{"compound": "PdO", "space_group": "Fm-3m, no. 225", "method": "DFT (PBEsol)", "remark": "doubtful: a missing or small moment may come from starting with too little spin, or none", "E − E(P42/mmc) [meV per atom]": 474.8}